Computed values

formula & space group & case & functional & result \\
\hline
Pb₁₆O₁₅S & #1 & spin-paired calculation & HSE06+D3 & ρ 9.46 g/cm³ \\
Pd₄Te₃Cl₄ & #2 & (011) face & HSE06, as a correction to r2SCAN+rVV10 & ionization energy of the lowest-energy surface (HSE06) 6.50 eV; E_vac − EC (HSE06) 5.15 eV \\